{"formula": "Ni2Al3", "sg": "P-3m1", "case": "He migration by the interstitial mechanism, at the highest saddle for diffusion in three dimensions, He next to 2 Ni and 1 Al", "xc": "r2SCAN", "shortest helium-nickel distance [angstrom]": 1.68, "shortest helium-aluminum distance [angstrom]": 1.90, "d(He–nearest ideal Ni site) [angstrom]": 1.40, "site-to-site distance d for the He jump [angstrom]": 4.87}